- BaPd$_2$S$_4$ in #11, carriers: electrons, per-atom: 0.1: PBEsol superconducting temperature with 0.1 electrons per atom 24.8 K, superconducting temperature by anisotropic theory with 0.1 electrons per atom 24.5 K, electron-phonon coupling λ with 0.1 electrons per atom 2.38, logarithmic mean energy of the phonons that couple with 0.1 electrons per atom 10.4 meV